{"compound": "Li2GaAlTe4", "space_group": "I-4", "method": "the study of doping limits (r²SCAN, against HSE06's band edges)", "p-type Fermi level limit above E_v [eV]": 0.24, "E_CBM − E_pin for n-type doping [eV]": 0.67, "min(n-type doping limit below CBM, p-type doping limit above VBM) [eV]": 0.24}
{"compound": "MgAlTe2I", "space_group": "I-42d", "method": "r²SCAN+rVV10", "bulk elastic modulus [GPa]": 27}